First-principles data

We ran LAK on r²SCAN geometries on a Zn atom (bonded to 4 O; 1.91 Å from the defect) at an O vacancy (charge +2; the missing O was bonded to 2 In and 2 Zn; nearest metals Zn at 1.9 Å, In at 2.2 Å, In at 2.3 Å, Zn at 2.6 Å and Ga at 3.2 Å) in amorphous phase of In-Ga-Zn-O with 5:1:6 cation stoichiometry (remark: such values missed their lab check; a learned potential made the glass) and found that its C_Q(⁶⁷Zn) is 19.3 MHz.

When the gas-phase abstraction TiBr4 + CH3 → TiBr3 + CH3Br is calculated with PBE0-D3(BJ)//ωB97X-D3(BJ) (remark: the same calculation in ωB97M-V missed its lab check on transition metals' reaction enthalpies), the enthalpy of reaction at 298 K is 6.5 kJ mol⁻¹.

We ran hybrid DFT (HSE06) on Pb on Ga's site in α-Ga2O3 in R-3c (with the pure elements as reservoirs) (remark: not checked against measurements) and found that its formation energy ΔEf with the Fermi level at the center of the bandgap is 3.72 eV, its equilibrium charge state for a mid-gap Fermi level is 1 e, its energy of formation for net charge +1 with the electron chemical potential at the VBM is 1.41 eV and its energy of formation for net charge -1 with the electron chemical potential at the VBM is 8.59 eV.

We ran DFT (r2SCAN) on Zr on Ru's site at the top of the slip by 1/3[1-100] on (0001) in Ru in P63/mmc (remark: not checked against measurements; the reference site may not be converged) and found that its segregation energy at the site closest to the fault plane (negative = bound) is -0.712 eV and its change in fault energy per 1% of sites, estimated for a dilute random solid solution is -36.1 mJ/m².

When antipolar orthorhombic HfO2 (space group Pbca) in which cerium substitutes for 12.5% of the cations by filling consecutive cation layers one at a time (layers normal to b of the polar phase) (supercell of Hf28Ce4O64, σij = 0 for all components) is calculated with r²SCAN+rVV10, the average QTAIM atomic charge of Ce is 2.41 e, the average QTAIM atomic charge of Hf is 2.73 e and the average QTAIM atomic charge of O is -1.34 e.

We ran DFT (r2SCAN) on an O atom (bonded to 2 Ga and 1 Zn; 3.65 Å from the defect) at interstitial H (charge -1; as a hydroxyl; nearest metals Zn at 2.6 Å, Zn at 2.6 Å, Zn at 2.6 Å, Zn at 2.7 Å and Zn at 2.7 Å) in amorphous oxide of Ga and Zn in the atomic ratio 2:1 (remark: such values missed their lab check; a learned potential made the glass; metals trap two of the electrons, and in HSE06 such forms are almost never as stable as charge +1; includes a lasting rearrangement of the glass) and found that its ¹⁷O quadrupole coupling constant (C_Q) is 5.67 MHz and its quadrupolar asymmetry is 0.23.

When epitaxial Cu strained to the in-plane lattice of Al(110) is calculated with r²SCAN+rVV10, the pseudomorphic strain of the layer relative to its own face-centred cubic (110) plane (positive when stretched) is 12.0 %.

We ran transition-state theory on RPBE with PBEsol's prefactor on a lone Ru adatom at a step of Ta(110) whose edge runs along a close-packed row (remark: the same calculation in r2SCAN+rVV10 missed its lab check on barriers) and found that its per-path rate constant for interlayer hopping down the step at 25 °C is 3.5e-17 s⁻¹, its per-path rate constant for interlayer hopping down the step at 100 °C is 2.1e-11 s⁻¹, its per-path rate constant for interlayer hopping down the step at 250 °C is 7.7e-05 s⁻¹ and its per-path rate constant for interlayer hopping down the step at 400 °C is 0.34 s⁻¹.